Simulation summary

Within ωB97M-V//ωB97X-D3(BJ), the gas-phase abstraction Ir(EtCp)(chd) + CH3 → Ir(cyclo[CH2CHCHCHCHCH])(EtCp) + CH4 (chd: 1,3-cyclohexadiene) is found to have an Eckart transmission coefficient for the highest-energy transition state at 100 °C of 6.5, an Eckart transmission coefficient for the highest-energy transition state at 200 °C of 3, an Eckart transmission coefficient for the highest-energy transition state at 300 °C of 2.1 and an Eckart transmission coefficient for the highest-energy transition state at 400 °C of 1.7.

Within ωB97X-D3(BJ), gaseous PFCl (name: chlorofluorophosphorus) is found to have a harmonic frequency 1 of 3 (lowest to highest) of 282 cm⁻¹, a harmonic frequency 2 of 3 (lowest to highest) of 556 cm⁻¹ and a harmonic frequency 3 of 3 (lowest to highest) of 853 cm⁻¹.

Pt substituting for one Mo atom at a depth of 4.4 Å in Mo(110) was studied in rev-vdW-DF2, where its signed vertical distance of Pt above the clean slab's top atoms equals -4.39 Å, its Pt displacement from the ideal lattice site equals 0.02 Å, its shortest Pt–Mo distance equals 2.77 Å, its Pt Bader charge equals -1.21 e and its maximum displacement of the host atoms equals 0.06 Å.

Within DFT (LDA), the P42/nmc tetragonal modification of Hf₀.₅Zr₀.₅O₂ (polar-phase (011) in-plane lattice, ε_∥ = -2%, this phase in its lowest-energy epitaxial orientation, single quasirandom Hf₁₆Zr₁₆O₆₄ supercell) (remark: not checked against measurements) is found to have a calculated band gap E_g of 4.14 eV.

Ca₃Ag₈ (space group Im3̄m) (r2SCAN-relaxed structure) was studied in HSE06 + Boltzmann transport with a constant mean free path (remark: not checked against measurements), where its transverse ordinary magnetoresistance Δρ/ρ_0 (three-axis mean, B × mean free path = 100 T·nm) equals 7.0 %, its transverse ordinary magnetoresistance Δρ/ρ_0 (three-axis mean, B × mean free path = 1000 T·nm) equals 160 %, its orbital contribution to the longitudinal magnetoresistance at Bλ = 100 T nm, averaged over x, y and z equals 4.5 % and its orbital contribution to the longitudinal magnetoresistance at Bλ = 1000 T nm, averaged over x, y and z equals 49 %.

C on N's site next to interstitial H in Si2N2O (space group Cmc21) (charge -1, spin 1/2, about C1 symmetry) was studied in DD-PBE0 on HSE06 geometries (remark: this charge is never the stable one), where its total spin population on the C atoms equals 0.36 electrons, its total spin population on the H atoms equals 0.36 electrons, its total spin population on the N atoms equals 0.09 electrons, its total spin population on the O atoms equals 0.07 electrons and its total spin population on the Si atoms equals 0.12 electrons.

Within r2SCAN+rVV10, a C atom (in C2H5Ga; bonded to 2 H, C and Ga) of reacted GaEt3 (split into C2H5Ga (on Al and Ru) and 2 × C2H5 (on Ru)) on pristine RuAl(110) (adsorption density 1.00 nm⁻²) (remark: other products may be lower) is found to have a bond length d(C-H) of 1.09 Å, a d(C–C) of 1.53 Å, a bond length d(C-Ga) of 1.98 Å and a Δz above the uppermost heavy atom of the adsorbate-free surface of 3.8 Å.

rock-salt MgO with 5 Be for Mg in 16 formula units (one quasi-random cell, stress-free, space group P1, pseudocubic axes a ≤ b ≤ c, single domain at 0 K and fixed strain) was studied in DFT-PBEsol (remark: not checked against measurements; r2SCAN+rVV10 misses the rise in permittivity seen in real (Be,Mg)O films), where its a-axis relative permittivity between −1 and +1 MV/cm equals 12.7, its induced dipole moment per unit volume along a at 1 MV/cm (stiffer bias polarity) equals 1.00 μC/cm2, its a-axis stored energy density U at 1 MV/cm for the stiffer polarity equals 0.50 J/cm³, its ΔP_a at E = 1 MV/cm (softer polarity) equals 1.07 μC/cm2 and its energy stored per unit volume at 1 MV/cm along a, in the more easily polarised sense equals 0.54 J/cm³.

Within rev-vdW-DF2, atomic C on N-precovered Ru(0001) (3.9 N/nm²) (A = 1.02 nm²) (remark: the layer rearranges into a higher form than its reference, and a lower one may exist; the search may have missed a lower arrangement of the layer) is found to have a shortest C–Ru bond length between adsorbate and surface of 1.92 Å.

Within r2SCAN-D4/SMD//B3LYP-D4, Ge–H bond rupture by H2O attack on the Ge model cluster GeH₂(GeH₃)–H in liquid water (adduct-free direct route in pure H₂O, 3 explicit waters in addition to the reactants) (remark: this method missed its lab check; ωB97M-V's barriers for Ge and SiGe are far above those from measured etch rates) is found to have a Δ‡G at 25 °C (greatest increase from the reactants or any preceding local minimum) of 167.7 kJ/mol and a log10 k (Eyring, per bond, k in s⁻¹, 25 °C, pure water) of -16.6.

Within LAK on r2SCAN geometries, a Zn atom (neighbours O at 1.97, 1.99 and 2.02 Å; H at 1.63 Å; nearest metal Zn at 2.77 Å; 1.63 Å from the defect) at interstitial H (charge -1; as H on metal; nearest metals Zn at 1.6 Å, Zn at 1.7 Å, In at 2.3 Å, Ga at 3.3 Å and Zn at 3.5 Å) in low-density amorphous InGaZnO₄ (5.53 g/cm³) (remark: such values missed their lab check; a learned potential made the glass; usually not the lowest form at this charge; the sign means little, as η is near 1) is found to have a nuclear quadrupole coupling constant C_Q of ⁶⁷Zn of -11.3 MHz and an asymmetry parameter of the nuclear quadrupole interaction of 0.99.

ZnO, layered hexagonal, buckling suppressed by constraint, Sc dopant on 4.17% and compensating V_cation on 2.08% of cation sites (zero external stress, random alloy modelled by one Zn₄₅Sc₂O₄₈ SQS) was studied in HSE06 on r2SCAN+rVV10 geometries (remark: not checked against measurements), where its ΔE vs. wurtzite (B4) equals 98.0 meV per formula unit.